Crystal; Space group; Method; Shear modulus G [GPa]; Tensile modulus [GPa]; experimental value
chalcopyrite MgGeAs2; -; r2SCAN+rVV10; 29; 75; -
SrPd2Ge2; I4/mmm; r2SCAN+rVV10; 36; 96; -
Mn2Fe3Ga3; C2/m; r²SCAN; 39; 104; -
ZrTi2S; Cmcm; PBEsol; 86; 216; -
Hf2O; Pnnm; r²SCAN; 119; 294; -
NaCl; P63/mmc; r²SCAN; 6; 16; "NaCl (Fm-3m): Young's modulus = 40 GPa (polycrystal, hot forged); NaCl (rocksalt, Fm-3m): shear modulus = 14.5 GPa"
Sr2CdAs2; Cmc21; r2SCAN+rVV10; 28; 69; -
Rb2Pb2O3; I213; r2SCAN+rVV10; 14; 35; -
SrAl2Sb2O7; R-3; r²SCAN; 30; 79; -
Cd2TiO4; Fd-3m; r²SCAN; 49; 133; -
LiCdSb; F-43m; r²SCAN; 26; 64; -
polar corundum FeGaO3; -; r²SCAN; 92; 243; -
MnFeGa; Pnma; r²SCAN; 70; 177; -
CaMnGe2O6; C2/c; r2SCAN+U; 47; 123; -
Ba2CuO2Se; P4/mmm; r²SCAN; 40.2; 101; -
Sr2BN2F; Pnma; r2SCAN+rVV10; 21; 57; -
beta-Si3N4; P6_3/m; r2SCAN+rVV10; 130; 334; shear modulus = 122 GPa (β), Young's modulus = 310 GPa (ceramic, hot-pressed, Si3N4 > 95%)
Li2CaGeSe4; I-42m; r²SCAN; 18; 47; -
Nd5SbTe4; I4/m; r2SCAN+rVV10; 27.8; 73; -
Ca2NiTeO6; P2_1/c; r2SCAN+U; 74; 190; -
SiPN3; Cc; r2SCAN+rVV10; 116; 274; -
ScFe2Si2; Pbcm; r²SCAN; 114; 272; -
FeCo8; I4/mmm; r²SCAN; 109; 277; -
Cu2NiO3; Pmmn; r²SCAN; 60; 155; -